r2SCAN meta-GGA predicts that the interface between BeCo and HfO2 (remark: a learned potential made the glass) has a vacuum work function of the separated metal slab of 4.205 eV and an unrelaxed Wad of 3.325 J/m².

r2SCAN+rVV10 gives LiPb(11-20) on top of Ca3VN3(100) (remark: this method failed a lab check: work of separation) a work of separation (WoS) of 0.77 J/m².

r2SCAN+rVV10 with HSE06 band edges predicts that an YGe3(010)/AlSb(100) stack (remark: this method failed a lab check: a barrier's change between two metals on one substrate) has a φBn of 1.08 eV and a φBp of 0.47 eV.

r2SCAN with HSE06 band edges gives the interface between Ga3Hf and SiO2 (remark: a learned potential made the glass; doubtful) a φBp of 4.85 eV.